Simulation summary

α-cristobalite SiO2(101) with 4.9 single silanols per nm², band of the bend of OH bonded to Sn (mixed with the Si-O stretch of OH bonded to Si; motion of the slab's own bonds; the higher in wavenumber of 2 such; one mode per cell) at the reacting site before the step Sn-O-H* + HfCl4 → Sn-O-HfCl3* + HCl (earlier: SnCl4 binds at O-H and loses Cl as HCl, then H2O replaces the grafted group's Cl with OH, releasing HCl (three times)), 1.6 nm² cell | r2SCAN+rVV10 (remark: such values missed their lab check in r2SCAN+rVV10) | harmonic frequency: 992 cm-1